When a Cl atom (bonded to Ta; accepting an H bond from N; one of 5 alike) of intact adsorbed TaCl5 on amorphous Si₃N₄ surface with 4.3 NH₂ and 4.3 NH groups per nm² (surface coverage 0.86 nm⁻²) is calculated with r2SCAN on r2SCAN+rVV10 geometries (remark: one small patch, and a learned potential made the glass; the surface is metastable, as it has a lower form; a bond of the surface opens), the Bader effective charge of chlorine in the ground state is -0.64 e, the final-state partial charge on Cl from Bader analysis, including the charge of the core hole is 0.04 e, the extra electrons in the adsorbate's Bader volumes with the core hole relative to the ground state (overestimate of charge transfer) is 0.16 and the range of initial-state Cl 2p3/2 core-level shifts among like atoms (max − min) is 0.65 eV.